Simulation summary

[r²SCAN] orthorhombic silver aluminium oxide, uniaxial strain ∥ [001]: +1.5%: frequency of the lowest Γ-point optical mode (negative values denote imaginary frequencies) = 50.24 cm⁻¹, average high-frequency dielectric constant = 3.871, directionally averaged long-wavelength refractive index = 1.968
[MACE-MPA-0 (machine-learned potential)] ZrSc₂Ba₃O₉ in #164: frequency of the lowest Γ-point optical mode (negative values denote imaginary frequencies) = 76.35 cm⁻¹